Computed values

Calculations on interstitial Fe in cubic diamond (carbon) (charge q = 0, 2S = 2) with DFT-HSE06 (remark: from a small supercell, whose images affect the defect strongly) yield a distance between Fe and its nearest C neighbour of 1.71 angstrom, a spring constant for stretching between iron and the closest carbon atom of 31.2 eV/Å², an iron–carbon separation for the 2nd to 3rd closest neighbouring carbon atoms of 1.76 angstrom, a Fe–C stretching force constant for the 2nd to 3rd nearest C atoms of 25.0 eV/Å², a 4th shortest Fe–C interatomic distance of 1.81 angstrom and a bond-stretching force constant k between Fe and its 4th closest C atom of 19.5 eV/Å².